{"compound": "InGaZnO4 (amorphous, quench rate = 3 K/ps)", "system": "In atom (neighbours O at 2.05, 2.11, 2.13, 2.17, 2.42 and 2.43 Å; nearest metal Ga at 3.10 Å; 5.82 Å from the defect) at an O vacancy holding one H (charge 0; as H on metal; the missing O was bonded to 2 In, 1 Ga and 1 Zn; nearest metals Zn at 1.9 Å, Ga at 1.9 Å, In at 2.0 Å, In at 2.4 Å and Zn at 3.2 Å)", "method": "DFT (r2SCAN)", "remark": "a learned potential made the glass; it may ionize in a larger cell; this form is never the stable one in HSE06", "integrated s spin density within the atom's PAW sphere [electrons]": 0.003, "α minus β p-electron population in the atom's PAW sphere [electrons]": 0.002, "spin-up minus spin-down d occupation in the atom's PAW sphere [electrons]": 0.001}
{"compound": "a-In–Ga–Zn–O with cation ratio In:Ga:Zn = 3:2:1", "system": "O atom (neighbours Ga at 1.83 Å (which has 2 O), Ga at 1.87 Å (4 O), Ga at 1.90 Å (5 O); 2.84 Å from the defect) at an O vacancy holding one H (charge 0; as H on metal; the missing O was bonded to 2 In and 1 Ga; nearest metals Ga at 1.9 Å, In at 2.0 Å, In at 2.3 Å, Ga at 3.3 Å and Zn at 3.4 Å)", "method": "LAK on r²SCAN geometries", "remark": "a learned potential made the glass; it may ionize in a larger cell; this form is never the stable one in HSE06", "integrated s spin density within the atom's PAW sphere [electrons]": 0.007, "α minus β p-electron population in the atom's PAW sphere [electrons]": 0.067}
{"compound": "a-In–Ga–Zn–O with cation ratio In:Ga:Zn = 3:1:1", "system": "O atom (neighbours Zn at 2.10 Å (which has 4 O), In at 2.11 Å (6 O), In at 2.11 Å (5 O); 2.42 Å from the defect) at interstitial H (charge 0; as H on metal; nearest metals Zn at 1.7 Å, Zn at 2.0 Å, In at 2.9 Å, In at 3.0 Å and In at 3.2 Å)", "method": "DFT (r2SCAN)", "remark": "a learned potential made the glass; the structure isn't a minimum in HSE06; this form is never the stable one in HSE06", "integrated s spin density within the atom's PAW sphere [electrons]": 0.005, "α minus β p-electron population in the atom's PAW sphere [electrons]": 0.131}
{"compound": "a-In–Ga–Zn–O with cation ratio In:Ga:Zn = 1:3:2", "system": "H atom (neighbours Zn at 1.79 Å (which has 4 O), Ga at 1.95 Å (5 O); nearest O at 2.37 and 2.49 Å) at interstitial H (charge 0; as H on metal; nearest metals Zn at 1.8 Å, Ga at 1.9 Å, Ga at 2.8 Å, Ga at 2.8 Å and Zn at 3.1 Å)", "method": "DFT (r2SCAN)", "remark": "a learned potential made the glass; this form is never the stable one in HSE06", "integrated s spin density within the atom's PAW sphere [electrons]": 0.194}
{"compound": "amorphous ternary oxide containing indium and gallium in a mole ratio of 1 to 5", "system": "Ga atom (neighbours O at 1.83, 1.85 and 1.90 Å; nearest metal Ga at 3.15 Å; 1.72 Å from the defect) at an O vacancy (charge +1; the missing O was bonded to 3 Ga; nearest metals Ga at 1.7 Å, Ga at 1.8 Å, Ga at 2.3 Å, Ga at 2.7 Å and Ga at 3.4 Å)", "method": "LAK on r²SCAN geometries", "remark": "a learned potential made the glass; the structure isn't a minimum in HSE06; this form is never the stable one in HSE06", "integrated s spin density within the atom's PAW sphere [electrons]": 0.036, "α minus β p-electron population in the atom's PAW sphere [electrons]": 0.050, "spin-up minus spin-down d occupation in the atom's PAW sphere [electrons]": 0.013}
{"compound": "a-In–Ga–Zn–O with cation ratio In:Ga:Zn = 2:1:1", "system": "O atom (neighbours In at 2.17 Å (which has 5 O), In at 2.21 Å (5 O), In at 2.21 Å (5 O), In at 2.25 Å (6 O); 2.99 Å from the defect) at an O vacancy (charge +1; the missing O was bonded to 1 In, 1 Ga and 1 Zn; nearest metals Zn at 1.7 Å, Ga at 2.0 Å, In at 2.2 Å, Ga at 2.8 Å and Zn at 3.5 Å)", "method": "DFT (r2SCAN)", "remark": "a learned potential made the glass; it may ionize in a larger cell; this form is never the stable one in HSE06", "integrated s spin density within the atom's PAW sphere [electrons]": 0.004, "α minus β p-electron population in the atom's PAW sphere [electrons]": 0.040}
{"compound": "amorphous-phase Ga2O3", "system": "O atom (neighbours Ga at 1.86 Å (which has 4 O), Ga at 1.89 Å (3 O), Ga at 1.90 Å (5 O); 2.91 Å from the defect) at an O vacancy holding one H (charge 0; as H on metal; the missing O was bonded to 3 Ga; nearest metals Ga at 1.7 Å, Ga at 1.8 Å, Ga at 1.9 Å, Ga at 3.3 Å and Ga at 3.3 Å)", "method": "HSE06 on r²SCAN geometries", "remark": "a learned potential made the glass; this form is never the stable one in HSE06", "integrated s spin density within the atom's PAW sphere [electrons]": 0.006, "α minus β p-electron population in the atom's PAW sphere [electrons]": 0.041}
{"compound": "amorphous ternary oxide containing gallium and zinc in a mole ratio of 1 to 2", "system": "Zn atom (neighbours O at 1.89, 1.94, 1.95 and 1.96 Å; nearest metal Ga at 3.06 Å; 3.94 Å from the defect) at an O vacancy holding one H (charge 0; as H on metal; the missing O was bonded to 3 Ga; nearest metals Ga at 1.7 Å, Ga at 1.9 Å, Ga at 2.1 Å, Zn at 2.6 Å and Zn at 3.4 Å)", "method": "HSE06 on r²SCAN geometries", "remark": "a learned potential made the glass; it may ionize in a larger cell; this form is never the stable one in HSE06", "integrated s spin density within the atom's PAW sphere [electrons]": 0.002, "α minus β p-electron population in the atom's PAW sphere [electrons]": 0.002, "spin-up minus spin-down d occupation in the atom's PAW sphere [electrons]": 0.002}
{"compound": "amorphous In-Ga-Zn oxide (In:Ga:Zn = 1:3:6)", "system": "Zn atom (neighbours O at 1.93, 1.98, 2.02 and 2.19 Å; H at 1.80 Å; nearest metal Zn at 2.85 Å; 1.8 Å from the defect) at interstitial H (charge 0; as H on metal; nearest metals Zn at 1.8 Å, Zn at 1.8 Å, Ga at 2.4 Å, Ga at 2.7 Å and Zn at 3.0 Å)", "method": "LAK on r²SCAN geometries", "remark": "a learned potential made the glass; the structure isn't a minimum in HSE06; this form is never the stable one in HSE06", "integrated s spin density within the atom's PAW sphere [electrons]": -0.008, "α minus β p-electron population in the atom's PAW sphere [electrons]": -0.005, "spin-up minus spin-down d occupation in the atom's PAW sphere [electrons]": 0.060}
{"compound": "amorphous ternary oxide containing gallium and zinc in a mole ratio of 1 to 5", "system": "O atom (neighbours Ga at 1.84 Å (which has 3 O), Zn at 1.92 Å (3 O), Zn at 1.94 Å (4 O); 2.8 Å from the defect) at an O vacancy (charge +1; the missing O was bonded to 1 Ga and 3 Zn; nearest metals Ga at 1.8 Å, Zn at 2.3 Å, Zn at 2.3 Å, Zn at 2.4 Å and Zn at 3.5 Å)", "method": "LAK on r²SCAN geometries", "remark": "a learned potential made the glass; this form is never the stable one in HSE06", "integrated s spin density within the atom's PAW sphere [electrons]": 0.006, "α minus β p-electron population in the atom's PAW sphere [electrons]": 0.100}